Simulation summary

According to transition-state theory on ωB97M-V//r²SCAN+rVV10, ZrCl4 adsorbed on a full inhibitor layer of aniline (bound by aniline + OH* → C6H6N* + H2O; 4.2 per nm²) on amorphous HfO2 with 6.7 OH per nm² (1.19 nm² cell) (remark: not checked against measurements; one patch of a glass that a learned potential made; with estimated vibrations) has a molecular desorption activation energy from the local Arrhenius slope at 250 °C of 0.73 eV, a log10 of the first-order rate constant for molecular desorption in s⁻¹ at 150 °C of 10.1, a log10 of the first-order rate constant for molecular desorption in s⁻¹ at 250 °C of 11.8 and a log10 of the first-order rate constant for molecular desorption in s⁻¹ at 350 °C of 12.9.